First-principles data

PBE gives Cd5 Hg1 S3 Te3 (space group P3m1, No. 156) an enthalpy of formation of -0.44 eV per atom.

PET-OMat-S (machine-learned potential) gives NaBaCeAsO6 (space group F-43m) (-4.5% biaxial strain in the (001) plane) a strain energy Es of 57.90 meV/atom and a mean in-plane normal stress in the tension-positive convention of -16.19 GPa.